Computed values

ThTe [I41md] by r2SCAN+rVV10 → magnetization M 0.00 μB per atom
Mg₂RuSi₂ [C2/m, monoclinic] by DFT-r2SCAN → magnetization M 0.00 μB per atom
Zr₄N₅ [Cmcm, orthorhombic] by DFT-r2SCAN → magnetization M 0.00 μB per atom
Cs₂W₂O₇ [P2₁2₁2, orthorhombic] by r2SCAN+U+rVV10 → magnetization M 0.00 μB per atom
NbS₃-I [P1̄, triclinic] by HSE06+D3 → magnetization M 0.00 μB per atom
Ga4As2O9 [P2/m] by HSEsol → magnetization M 0.00 μB per atom
Zr₂TaSn₂C₂ [R3̄m, rhombohedral] by DFT-r2SCAN → magnetization M 0.00 μB per atom
MgBe₂F₆ [C2, monoclinic] by HSEsol → magnetization M 0.00 μB per atom
HgZnGa₃As₃Se₂ [C2, monoclinic] by r2SCAN+rVV10 → magnetization M 0.00 μB per atom
La₂Au₂In [P4/mbm, tetragonal] by r2SCAN+rVV10 → magnetization M 0.00 μB per atom
AgMnF₆ [P1̄, triclinic] by DFT-HSE06 (remark: the magnetic order is undecided) → magnetization M 0.25 μB per atom
TaRu7 [P-6m2] by DFT-r2SCAN → magnetization M 0.00 μB per atom